Computed values

With PET-MAD-S 1.6 (machine-learned potential), we obtain for HfTaTi2N4 [Pmmm] a shear modulus (Hill average) of 123.5 GPa, a Young's modulus (Hill average) of 318.5 GPa, a Poisson's ratio (Hill average) of 0.289, a longitudinal speed of sound in a polycrystal of 6.395 km/s, a transverse speed of sound in a polycrystal of 3.482 km/s and an elastic Debye temperature of 529.5 K.

With Stillinger-Weber (force field), we obtain for HgZn3S2Se2 [Pm] a shear modulus (Hill average) of 28.86 GPa, a Young's modulus (Hill average) of 76.70 GPa, a Poisson's ratio (Hill average) of 0.329, a longitudinal speed of sound in a polycrystal of 4.464 km/s, a transverse speed of sound in a polycrystal of 2.254 km/s and an elastic Debye temperature of 266.1 K.

With PET-MAD-S 1.6 (machine-learned potential), we obtain for Ru4RhAl [P-6m2] a shear modulus (Hill average) of 128.8 GPa, a Young's modulus (Hill average) of 326.7 GPa, an elastic constant C11 of 417.2 GPa, an elastic constant C12 of 150.0 GPa, an elastic constant C13 of 124.1 GPa and an elastic constant C33 of 481.4 GPa.

With MACE-MPA-0 (machine-learned potential), we obtain for YFe2SiP [I4mm] a shear modulus (Hill average) of 85.03 GPa, a Young's modulus (Hill average) of 211.1 GPa, an elastic constant C11 of 251.1 GPa, an elastic constant C12 of 76.35 GPa, an elastic constant C13 of 94.30 GPa and an elastic constant C33 of 196.8 GPa.

With DFT-PBEsol, we obtain for K2Ca2SbAs [P4mm] a shear modulus (Hill average) of 10.44 GPa, a Young's modulus (Hill average) of 26.91 GPa, an elastic constant C11 of 43.35 GPa, an elastic constant C12 of 3.75 GPa and an elastic constant C13 of 15.54 GPa.

With PET-MAD-S 1.6 (machine-learned potential), we obtain for TaCu3 [Fm-3m] a shear modulus (Hill average) of 41.81 GPa, a Young's modulus (Hill average) of 116.6 GPa, an elastic constant C11 of 280.0 GPa, an elastic constant C12 of 94.68 GPa, an elastic constant C13 of 176.8 GPa and an elastic constant C33 of 197.8 GPa.

With MACE-MPA-0 (machine-learned potential), we obtain for Ag2CoSn [P63/mmc] a shear modulus (Hill average) of 27.36 GPa, a Young's modulus (Hill average) of 74.29 GPa, an elastic constant C11 of 144.2 GPa, an elastic constant C12 of 94.40 GPa, an elastic constant C13 of 54.20 GPa and an elastic constant C33 of 111.1 GPa.

With SevenNet-0 (machine-learned potential), we obtain for Ca2Nb2O7 [Cmc21] a shear modulus (Hill average) of 47.46 GPa, a Young's modulus (Hill average) of 122.2 GPa, a Poisson's ratio (Hill average) of 0.288, a longitudinal speed of sound in a polycrystal of 6.159 km/s, a transverse speed of sound in a polycrystal of 3.361 km/s and an elastic Debye temperature of 467.8 K.

With DFT-PBEsol, we obtain for Li6PO5I [F-43m] a shear modulus (Hill average) of 36.64 GPa, a Young's modulus (Hill average) of 91.50 GPa, an elastic constant C11 of 105.8 GPa, an elastic constant C12 of 38.15 GPa and an elastic constant C44 of 38.65 GPa.

With DFT-PBEsol, we obtain for Hg2ZnSeTe2 [Cm] a shear modulus (Hill average) of 17.08 GPa, a Young's modulus (Hill average) of 45.76 GPa, a Poisson's ratio (Hill average) of 0.340, a longitudinal speed of sound in a polycrystal of 3.095 km/s, a transverse speed of sound in a polycrystal of 1.525 km/s and an elastic Debye temperature of 163.7 K.

Calculations on In6N2PAs3 [P3m1] with MACE-MPA-0 (machine-learned potential) yield a shear modulus (Hill average) of 22.46 GPa, a Young's modulus (Hill average) of 60.20 GPa, an elastic constant C11 of 97.72 GPa, an elastic constant C12 of 48.10 GPa, an elastic constant C13 of 40.37 GPa and an elastic constant C33 of 112.6 GPa.

With SevenNet-0 (machine-learned potential), we obtain for InAl2GaO6 [Cm] a shear modulus (Hill average) of 57.53 GPa, a Young's modulus (Hill average) of 152.8 GPa, a highest zone-centre vibration of the computed cell of 726.3 cm⁻¹, an energy of mixing from InAl3O6 and InGa3O6 in the Cm structure of 7.402 meV/atom, a Poisson's ratio (Hill average) of 0.328 and a longitudinal speed of sound in a polycrystal of 6.721 km/s.

Calculations on InAl2NAs2 [Imm2] with PET-MAD-S 1.6 (machine-learned potential) yield a shear modulus (Hill average) of 45.73 GPa, a Young's modulus (Hill average) of 116.4 GPa, a Poisson's ratio (Hill average) of 0.273, a longitudinal speed of sound in a polycrystal of 5.595 km/s, a transverse speed of sound in a polycrystal of 3.128 km/s and an elastic Debye temperature of 383.9 K.

Calculations on MgZnZr6O2 [Fm-3m] with MACE-MPA-0 (machine-learned potential) yield a shear modulus (Hill average) of 55.34 GPa, a Young's modulus (Hill average) of 144.1 GPa, a highest zone-centre vibration of the computed cell of 468.8 cm⁻¹, a Poisson's ratio (Hill average) of 0.302, a longitudinal speed of sound in a polycrystal of 5.603 km/s and a transverse speed of sound in a polycrystal of 2.983 km/s.

With SevenNet-0 (machine-learned potential), we obtain for RbLiO2 [P63/mmc] a shear modulus (Hill average) of 25.42 GPa, a Young's modulus (Hill average) of 66.53 GPa, an elastic constant C11 of 89.94 GPa, an elastic constant C12 of 41.96 GPa, an elastic constant C13 of 30.81 GPa and an elastic constant C33 of 140.2 GPa.

With PET-OMAD-S (machine-learned potential), we obtain for CuBS2 [I-42d] a shear modulus (Hill average) of 63.52 GPa, a Young's modulus (Hill average) of 162.3 GPa, an elastic constant C11 of 183.8 GPa, an elastic constant C12 of 95.10 GPa, an elastic constant C13 of 92.54 GPa and an elastic constant C33 of 169.2 GPa.